DFT results

Within r²SCAN, Li9Zn7N8 [F-43m] is found to have a rigidity modulus of 89 GPa and a Young's modulus E of 214 GPa.

The (001) surface plane of Er2RhSi3 [Fddd] was studied in r2SCAN+rVV10, where its surface energy σ equals 2.0 J m⁻².

Within r2SCAN+rVV10, 2H-MoTe2 (elements: metals) is found to have a lowest energy change on exchanging the positions of two dissimilar atoms of 6.06 eV.

Within r2SCAN+rVV10, ordered MgTe0.5Se0.5 [I-42d] is found to have a ρ of 3.59 g/cm³, an energy above the convex hull of competing phases of 22 meV atom⁻¹ and a cohesive energy of the solid of 3.44 eV/atom.

The (21-30) surface of Tl4AlBr3Cl4 [P63] was studied in r2SCAN+rVV10, where its surface energy σ equals 0.2 J m⁻².

LaPrF6 [P321] was studied in r²SCAN, where its E_form equals -4.5 eV/atom.

Within GGA-PBEsol, CuSb [P6_3/mmc] is found to have a volume per atom of 19 Å³ per atom.

Within r²SCAN, AlO6Ti2V [R3] is found to have a ρ of 4.53 g/cm³, an energy above the convex hull of competing phases of 51 meV atom⁻¹ and a cohesive energy of the solid of 6.53 eV/atom.